PBEsol on r2SCAN+rVV10 geometries run on perovskite SrTiO3 with 1 Hf for Ti in 4 formula units, (110) film at -2% biaxial strain, space group P1, pseudocubic axes a ≤ b (remark: this method missed its lab check; for one orientation of the dopants) finished: optical permittivity along a = 5.59, optical permittivity along b = 5.60, optical permittivity along c = 5.70
r2SCAN+rVV10 run on vacancy-compensated La-doped Pca2₁ Hf₀.₅Zr₀.₅O₂, La on 6.25% of cation sites and vacancies on 1.56% of O sites, (111) film, ε_xx = ε_yy = -3%, single SQS cell (Hf₁₅Zr₁₅La₂O₆₃) finished: effective coordination number of O = 3.3, mean bond length of O = 2.119 Å
HSE06 on r2SCAN+rVV10 geometries run on non-polar orthorhombic HfO₂ (space group Pbcn) doped with 6.25 cat.% Ti, epitaxially strained to the (111) plane of the polar phase at +3% biaxial strain, in its own lowest-energy orientation, single Hf₃₀Ti₂O₆₄ SQS (remark: not checked against measurements) finished: energy relative to the polar Pca21 film = -31.7 meV per formula unit
ωB97M-V//ωB97X-D3(BJ) run on gas-phase dissociation AlF3(NHMe2)⁻ (in loosely held pieces) → AlF2(NHMe2)⁻ (as loosely held pieces) + F (remark: not checked against measurements; the ion is at best metastable; a dipole-bound anion wouldn't show in this basis) finished: dissociation energy at 0 K = 5.35 eV
r2SCAN+rVV10 run on tetragonal (P42/nmc) HfO2 with Cd on 6.25% of the cation sites and compensating vacancies on 3.12% of the O sites, stress-free, one quasi-random Hf30Cd2O62 cell (remark: this method missed its lab check; the tetragonal cell is distorted, and is tetragonal only on average) finished: mean static permittivity (at fixed strain) = 26.4, lowest principal static permittivity (at fixed strain) = 23.3, middle principal static permittivity (at fixed strain) = 26.7, highest principal static permittivity (at fixed strain) = 29.1
rev-vdW-DF2 run on bilayer of H-MoSTe (Te-Mo-S from the bottom) on WSe2 in AbA BcB stacking, bottom-up stacking notation, uppercase anions, strained into a commensurate 1×1 cell (remark: not checked against measurements) finished: calculated band gap = 0.9 eV
DFT (r2SCAN) run on monoclinic zirconium(IV) oxide, nearest-neighbor C_O–Hᵢ pair, q = +1, 3-fold coordinated O site, host O–Zr bond lengths 2.05–2.16 Å finished: Bader charge of Zr (one atom 2.8 Å from the defect's centre) = 2.63 e, Bader charge of O (one atom 2.9 Å from the defect's centre) = -1.31 e, Bader charge of Zr (one atom 3.0 Å from the defect's centre) = 2.66 e, Bader charge of O (one atom 3.0 Å from the defect's centre) = -1.36 e, Bader charge of O (one atom 3.1 Å from the defect's centre) = -1.34 e, Bader charge of Zr (one atom 3.2 Å from the defect's centre) = 2.66 e
DFT (r2SCAN) run on wurtzite GaN [P63mc], interstitial Ru, charge +2, atom: Ga with 4 N at 1.82 to 2.09 Å and 1 Ru at 2.30 Å, 2.3 Å from the defect finished: Bader charge of Ga (ground state) = 1.56 e, change in the Bader charge of Ga (from the perfect crystal) = -0.05 e